Si3Sn [P3m1, No. 156], substitutional antimony impurity at the tin site (Sb(Sn)), sublattice concentration 1/9; DFT-LDA (remark: doubtful: it includes the strain energy of another functional's geometry); substitution energy: 0.36 eV
A15 Nb3Pt [Pm-3n, No. 223], substitutional tantalum impurity at the niobium site (Ta(Nb)), sublattice concentration 1/24; PET-OMat-S (machine-learned potential); substitution energy: -0.04 eV
As2GaIn [P3m1, No. 156], substitutional germanium impurity at the gallium site (Ge(Ga)), 1-in-9 doping, with -1.5% equibiaxial strain parallel to (0001); PET-MAD-S 1.6 (machine-learned potential); substitution energy: 0.95 eV
C2Na2Pd [P-3m1, No. 164], substitutional boron impurity at the carbon site (B(C)), sublattice concentration 1/12; DFT (PBEsol) (remark: doubtful); substitution energy: 1.57 eV
WGeSi [I4mm], Sb substituting for Ge, 1 in 9; vdW-DF-C09 (remark: doubtful: it includes the strain energy of another functional's geometry); substitution energy: 1.67 eV
GeO8SiSn2 [Pmmm, No. 47], substitutional indium impurity at the tin site (In(Sn)) (site 2 of 2), sublattice concentration 1/8; DFT (PBE) (remark: doubtful); substitution energy: 1.72 eV
O4Sn3Zn [Pmm2, No. 25], substitutional fluorine impurity at the oxygen site (F(O)) (next to 2 Zn), sublattice concentration 1/16; r2SCAN+D3(BJ)-ATM (remark: doubtful: it includes the strain energy of another functional's geometry); substitution energy: -0.10 eV
Ge2STe [Cm, No. 8], substitutional boron impurity at the germanium site (B(Ge)) (site 1 of 2), sublattice concentration 1/18; SevenNet-0 (machine-learned potential) (remark: doubtful: it relaxed to a cell whose proportions differ from the given one's by over 8%); substitution energy: 0.62 eV
cubic strontium titanium oxide [Pm-3m, No. 221], substitutional calcium impurity at the strontium site (Ca(Sr)), sublattice concentration 1/8; r2SCAN meta-GGA (remark: doubtful: the cell's symmetry or starting geometry may have kept it from a lower structure); substitution energy: 0.38 eV
Ba2O6RuTi [P4/mmm, No. 123], substitutional bismuth impurity at the titanium site (Bi(Ti)), sublattice concentration 1/4; r2SCAN meta-GGA (remark: doubtful: it includes the strain energy of another functional's geometry); substitution energy: 8.36 eV
Au2Cu [P-3m1, No. 164], substitutional indium impurity at the gold site (In(Au)), sublattice concentration 1/18; DFT (PBEsol) (remark: doubtful); substitution energy: -0.22 eV
CdS2Zn [P3m1, No. 156], substitutional tellurium impurity at the sulfur site (Te(S)) (next to 1 Cd and 3 Zn), sublattice concentration 1/18; DFT (PBEsol); substitution energy: 0.72 eV
MnS2Zn [P3m1, No. 156], substitutional tin impurity at the manganese site (Sn(Mn)), sublattice concentration 1/9; DFT (PBEsol) (remark: not the ground state); substitution energy: 0.69 eV
Ti3VO8 [Cmmm], Bi substituting for Ti (site 1 of 2), 1 in 6; DFT (PBEsol); substitution energy: 6.45 eV
C4Ge3Sn [Pm, No. 6], substitutional aluminum impurity at the germanium site (Al(Ge)) (site 1 of 3), sublattice concentration 1/12; PET-OMAD-S (machine-learned potential); substitution energy: -0.56 eV
GeIrNi3Si3 [Pm, No. 6], substitutional gallium impurity at the silicon site (Ga(Si)) (next to 2 Ge, 1 Ir and 5 Ni), sublattice concentration 1/12; DFT (PBEsol); substitution energy: 0.35 eV
Ge2PbSi [R3m, No. 160], substitutional phosphorus impurity at the germanium site (P(Ge)) (next to 1 Pb and 3 Si), sublattice concentration 1/14; r2SCAN+SOC (remark: doubtful: it includes the strain energy of another functional's geometry); substitution energy: 0.69 eV
CMo2N2Nb [P-6m2, No. 187], substitutional boron impurity at the carbon site (B(C)), sublattice concentration 1/4; DFT (PBEsol); substitution energy: -0.46 eV
disilicon dinitride oxide [Cmc21, No. 36], substitutional aluminum impurity at the silicon site (Al(Si)), sublattice concentration 1/12; r2SCAN meta-GGA (remark: doubtful: it includes the strain energy of another functional's geometry); substitution energy: 1.80 eV
AgBa2Cu2NaO4 [P-1, No. 2], substitutional zinc impurity at the copper site (Zn(Cu)) (6-fold site), sublattice concentration 1/6; r2SCAN meta-GGA (remark: doubtful: it includes the strain energy of another functional's geometry); substitution energy: 0.74 eV
lonsdaleite (C) [P63/mmc], N substituting for C, 1 in 48; MACE-MPA-0 (machine-learned potential); substitution energy: 1.20 eV
AlCr4CuS8 [I-4m2, No. 119], substitutional nickel impurity at the chromium site (Ni(Cr)), sublattice concentration 1/8; DFT (PBE) (remark: doubtful); substitution energy: 1.45 eV
Mo3S8W [Pmm2, No. 25], substitutional rhenium impurity at the molybdenum site (Re(Mo)) (site 3 of 3), sublattice concentration 1/6; PBE+D3(BJ); substitution energy: 1.90 eV
PbCdTe2 [R-3m], Sb substituting for Pb, 1 in 7; DFT (PBE) (remark: doubtful); substitution energy: 0.70 eV
full-Heusler Co2GaZr [Fm-3m, No. 225], substitutional lead impurity at the gallium site (Pb(Ga)), sublattice concentration 1/8; PET-OMat-S (machine-learned potential); substitution energy: 1.70 eV
w-boron nitride, substitutional carbon impurity at the nitrogen site (C(N)), sublattice concentration 1/18; r2SCAN+D4 (remark: doubtful: it includes the strain energy of another functional's geometry); substitution energy: 4.76 eV
NaCl-type hafnium monocarbide, substitutional zirconium impurity at the hafnium site (Zr(Hf)), sublattice concentration 1/16; DFT (PBEsol) (remark: doubtful: it includes the strain energy of another functional's geometry); substitution energy: 0.18 eV
demicheleite-(Br) (BiSBr) [Pnma], Pb substituting for Bi, 1 in 8; SevenNet-0+D3(BJ) (machine-learned potential); substitution energy: -0.02 eV
AsCu4Sb [P4mm, No. 99], substitutional gallium impurity at the arsenic site (Ga(As)), sublattice concentration 1/4; optB88-vdW (remark: doubtful: it includes the strain energy of another functional's geometry); substitution energy: -0.19 eV
BiSbSnTe4, substitutional aluminum impurity at the tin site (Al(Sn)) in a sheet, sublattice concentration 1/4; PET-OMat-S (machine-learned potential); substitution energy: 0.19 eV
Si3Ta2Ti3 [Ama2, No. 40], substitutional aluminum impurity at the silicon site (Al(Si)) (site 3 of 3), sublattice concentration 1/12; r2SCAN meta-GGA; substitution energy: 1.06 eV
As3Ga5InSb3 [P3m1, No. 156], substitutional selenium impurity at the antimony site (Se(Sb)) (site 2 of 3), sublattice concentration 1/9; DFT-LDA (remark: doubtful); substitution energy: -0.18 eV